First-principles data

Mo at the Σ3 (112)[1-10] symmetric tilt grain boundary (coherent twin) in bcc W (substituting for W, 2.71 solute atoms per nm²) was studied in LAK + Landauer transport (remark: the same calculation in r2SCAN missed its lab check on pure metals' clean boundaries; may not be converged), where its increase in resistance-area product over the clean boundary equals 0 fΩ m², its AR equals 1.10 fΩ m², its average reflection probability R equals 44.6 % and its area-normalised Landauer conductance, G/A equals 0.4050 ×10¹⁵ S/m².

The Si knock-on in hexagonal silicon carbide (P6_3mc) (4H polytype, on one of the polytype's inequivalent sites, bonded to 4 C, 192-atom cell at 0 K, kicked about 3° off [000-1], 68° from pointing at a bonded neighbour, on a line that passes 0.2 Å from the C atom 3.1 Å ahead) was studied in r²SCAN molecular dynamics, where its peak kinetic energy of the most energetic secondary recoil for a primary recoil of 11.9 eV equals 1.6 eV, its peak kinetic energy of the most energetic secondary recoil for a primary recoil of 14.3 eV equals 1.7 eV, its peak kinetic energy of the most energetic secondary recoil for a primary recoil of 17.2 eV equals 2.4 eV, its peak kinetic energy of the most energetic secondary recoil for a primary recoil of 20.6 eV equals 3.7 eV, its peak kinetic energy of the most energetic secondary recoil for a primary recoil of 24.8 eV equals 5.2 eV and its peak kinetic energy of the most energetic secondary recoil for a primary recoil of 29.7 eV equals 7.6 eV.

vacancy-compensated Ca-doped Pca2₁ ZrO2, Ca on 6.25% of cation sites and vacancies on 3.12% of O sites ((001) film at +2% biaxial strain, one quasi-random Zr30Ca2O62 cell) was studied in r²SCAN+rVV10 (remark: not checked against measurements; the polar phase is strongly distorted), where its calculated energy gap (counting any defect levels) equals 4.2 eV.

Within HSE06 on r²SCAN+rVV10 geometries, Sc-substituted m-phase ZrO2 (P21/c) with a Sc cation fraction of 12.5% and a compensating O-vacancy fraction of 3.12% (clamped to the polar phase's (001) plane at +2% biaxial strain, in its own lowest orientation, one quasi-random Zr28Sc4O62 cell) (remark: not checked against measurements; the polar phase is strongly distorted) is found to have an energy referenced to the polar Pca21 film of -91.2 meV per formula unit.

Within r²SCAN+rVV10, an O atom (bonded to S and Zn of the surface; O-surface S 1.51 Å, O-surface Zn 1.96 Å; one of 2 alike) of reacted O3 (split into 3 × O (on S and Zn)) on bare zinc-blende ZnS(110) (coverage 0.82 per nm²) (remark: other products may be lower) is found to have a height above the topmost non-hydrogen atom of the adsorbate-free surface of 1.4 angstrom.

Within r²SCAN+rVV10//rev-vdW-DF2, Ir(CH2CHCH2) adsorbed on Si-terminated IrSi(011) (axes b < a < c) precovered with 15.3 Si per nm² (1.57 nm² cell) (remark: the same calculation in rev-vdW-DF2 missed its lab check on clean surfaces; the surface itself rearranges; an adsorbed state may be short-lived; the layer is metastable) is found to have an energy of formation from Ir(s), CH4(g) and H2(g) of 0.40 eV and a ΔΔE_ads vs. clean surface (positive = weaker binding) of -2.10 eV.

The reaction O-H* + O-Ga(OH)2* → (O)2Ga(OH)* + H2O (condensation; following O-H* + GaMe3 → O-GaMe2* + CH4 and then O-GaMe2* + H2O → O-GaMe(OH)* + CH4 and then O-GaMe(OH)* + H2O → O-Ga(OH)2* + CH4; the grafted Ga is bonded to one O and one OH of the surface) on a-SiO2 (4.1 OH/nm²) (1.45 nm² cell) was studied in HSE06-D3(BJ)//r²SCAN+rVV10 with a CCSD(T) cluster correction (remark: not checked against measurements; one patch of a glass that a learned potential made), where its reaction energy ΔE with the products at infinite separation equals 0.69 eV, its reaction energy excluding product desorption equals -0.36 eV and its volatile by-product desorption energy equals 1.05 eV.

Within rev-vdW-DF2, an ordered monolayer of the phosphonic acid C6H2F5O3P (R-PO(OH)2 → RPO3H* + ½ H2, R = pentafluorophenyl) on pristine (100) face of TiN (2.8 molecules per nm², 1 per cell) is found to have a mean molecule–substrate bond count of 2 per molecule and a mean bond length between adsorbate O and surface Ti of 2.09 angstrom.